We ran RPBE on a $\mathrm{Pb_{Si}}^{0}$ center in a sheet of Pb$_3$SiC$_2$ (supercell size: 24 atoms, reference: pure elements) and found that its defect formation enthalpy ΔH$_f$ is 1.0 eV.
When a $\mathrm{Va_{W}}^{0}$ center (site 2 of 2) in hafnium tungsten carbide Hf$_3$W$_3$C$_5$ in No. 8 (supercell size: 33 atoms, reference: pure elements) is calculated with GGA-PBE (remark: doubtful: it includes the strain energy of another functional's geometry), the defect formation enthalpy ΔH$_f$ is 3.1 eV.
We ran RPBE on a neutral In vacancy in In2AlP3 in P-3m1 (24-atom cell, from the pure elements) (remark: doubtful: it includes the strain energy of another functional's geometry) and found that its defect formation enthalpy ΔH$_f$ is 1.7 eV.
We ran GGA-PBE on a $\mathrm{Va_{Ta}}^{0}$ center in rock-salt TaC (32-atom cell, Ta-rich growth conditions) (remark: doubtful: it includes the strain energy of another functional's geometry) and found that its defect formation enthalpy ΔH$_f$ is 3.9 eV.
When a $\mathrm{N_{i}}^{0}$ center in ordered In$_{0.5}$Al$_{0.5}$N in No. 156 (supercell size: 36 atoms, reference: pure elements) is calculated with LDA (remark: doubtful: it includes the strain energy of another functional's geometry), the defect formation enthalpy ΔH$_f$ is 2.0 eV.
When a neutral N vacancy (next to 1 Ge and 3 Si) in GeSi5N8 in R-3m (28-atom cell, from the pure elements) is calculated with PBE+D3(BJ) (remark: doubtful: it includes the strain energy of another functional's geometry), the defect formation enthalpy ΔH$_f$ is 4.6 eV.
We ran LAK on a $\mathrm{Va_{Li}}^{0}$ center (next to 8 Li) in Li-Ag compound Li$_3$Ag in No. 225 (32-atom cell, Ag-rich growth conditions) (remark: doubtful: it includes the strain energy of another functional's geometry) and found that its defect formation enthalpy ΔH$_f$ is 0.2 eV.
When a $\mathrm{O_{i}}^{0}$ center in Pd-Li-Al compound Pd$_3$Li$_3$Al$_2$ in No. 25 (supercell size: 32 atoms, reference: pure elements) is calculated with SevenNet-l3i5 (machine-learned potential), the defect formation enthalpy ΔH$_f$ is -4.2 eV.
When a $\mathrm{Va_{O}}^{0}$ center (next to 2 Zr) in zirconium niobium oxide ZrNbO$_4$ in No. 115 (supercell size: 24 atoms, reference: pure elements) is calculated with GGA-PBE, the defect formation enthalpy ΔH$_f$ is 4.9 eV.
We ran r²SCAN on a $\mathrm{S_{i}}^{0}$ center in ordered PtS$_{0.5}$Se$_{1.5}$ in No. 164 (supercell size: 36 atoms, reference: pure elements) (remark: doubtful: it includes the strain energy of another functional's geometry) and found that its defect formation enthalpy ΔH$_f$ is 2.2 eV.
We ran PET-OMat-S (machine-learned potential) on a $\mathrm{Mo_{i}}^{0}$ center in TiMoS$_2$Se$_2$ in No. 156 (supercell size: 24 atoms, reference: pure elements) (remark: doubtful: it includes the strain energy of another functional's geometry) and found that its defect formation enthalpy ΔH$_f$ is -0.2 eV.
We ran MACE-MPA-0 (machine-learned potential) on a neutral Nb vacancy in TaNbC2 in P4/mmm (32-atom cell, from the pure elements) and found that its defect formation enthalpy ΔH$_f$ is 4.0 eV.